[PET-OMat-S (machine-learned potential)] Pt4Ni3PdGe4 (#121): formation enthalpy = -0.37 eV/atom
[PET-OMat-S (machine-learned potential)] Pb2CdSeTe2 (#12): formation enthalpy = -0.42 eV/atom
[WC] Rh2In3, thin (0001)-oriented layer, t ≈ 11 Å, outermost In atoms replaced with Cd: near-Fermi-level density of states (DOS, window half-width ≈ 0.2 eV) = 0.584 states/eV per atom
[HSE06] Mo4N3 (#44): formation enthalpy = -0.36 eV/atom
[r²SCAN] Pd3CuGa2 (P4/mmm), Pt substituting for Cu, 1 in 4: near-Fermi-level density of states (DOS, window half-width ≈ 0.4 eV) = 0.331 states/eV per atom
[r2SCAN+SOC] Nb2VW (#225), (110) slab, 9.0 Å thick layer: near-Fermi-level density of states (DOS, window half-width ≈ 0.2 eV) = 1.127 states/eV per atom
[HSE06] Zr5RuCo4 (#123), (110) slab, 6.7 Å thick layer: theoretical electronic band gap = 0.00 eV
[r²SCAN] YNiCuSi2 (#119), point defect Cu_Ni×, 25-atom supercell, elemental reference states: defect formation energy = 0.52 eV
[r2SCAN+SOC] HfTaB4 (P6/mmm), neutral Ta vacancy, 54-atom cell, from the pure elements (remark: doubtful: it includes the strain energy of another functional's geometry): defect formation energy = 1.16 eV
[r2SCAN+D3(BJ)] Ti3Ag2 (#139), point defect V_Ti× (next to 8 Ti), 25-atom cell, Ag-rich growth conditions: defect formation energy = 1.99 eV
[HSE06] Cd6SSe2Te3 (#8), point defect Ga_Cd (site 5 of 6), substitution level 1/18: theoretical maximum gap around the Fermi energy = 0.740 eV, theoretical ε(lowest unoccupied) − ε(highest occupied) = 0.000 eV
[r²SCAN] HfTa2Nb5N8 (#1), point defect Nb_Ta× (site 1 of 2), 32-atom supercell, elemental reference states: defect formation energy = -0.22 eV